Compound	Symmetry	Method	Shear modulus G [GPa]	Young's modulus (Y) [GPa]	Poisson's ratio σ	ρ_calc [g/cc]	Bulk modulus [GPa]	Universal anisotropy index (5G_V/GR + KV/KR − 6)
Zr3GaN	Cmcm	r2SCAN	96.7	240	0.24	6.92	152	0.28